## 2H-barium nickelate, under uniaxial strain of -3% in the [0001] direction, other dimensions fixed
DFT (PBEsol) results
E$_{strain}$: 9.767 meV per atom
longitudinal stress in uniaxial tension (+) or compression (−): -8.324 GPa

## HfTe in I4$_{1}$md, No. 109, +6.75% [110]/[001] shear strain
HSE12s results
E$_{strain}$: 18.04 meV per atom
shear stress σ$_{s}$: 3.821 GPa